amorphous InGaZnO4 of low density (5.53 g/cm³), Ga atom (bonded to 4 O at 1.84 to 1.86 Å), defect-free, quenched sample 6
functional: LAK on r2SCAN geometries
remark: such values missed their lab check; a learned potential made the glass
quadrupole coupling C_Q of ⁷¹Ga: -17.3 MHz